DFT results

gaseous VCl3(SMe), name: trichloro(methanethiolato)vanadium / binary-encounter-Bethe (BEB) theory on Hartree-Fock orbitals with an ωB97M-V threshold (remark: not checked against measurements; Hartree-Fock's electronic state may differ from DFT's) / total electron ionization (EI) cross-section maximum: 17.9 Å² / electron energy at the peak of the ionisation cross section: 73 eV
hydroxylated m-HfO2(-111) surface (OH coverage: 2.3 nm⁻² terminal, 2.3 nm⁻² bridging), band of the torsion of OH bonded to Hf (mixed with the Hf-O stretch of OH bonded to Hf; 4 modes per cell) at the reacting site before the step O-H* + HfI4 → O-HfI3* + HI, A_cell = 1.3 nm² / rev-vdW-DF2 (remark: such values missed their lab check in r2SCAN+rVV10; less sure, as it couples to atoms that were held) / intensity-weighted band centre (harmonic): 521 cm^-1